| crystal | symmetry | method | result |
|---|---|---|---|
| Os2AlInO8 | P-1 | WC | total magnetic moment per atom 0.12 μB per atom |
| CsRbV2N4 | F-43m | PET-OMAD-S (machine-learned potential) | bulk elastic modulus 111 GPa |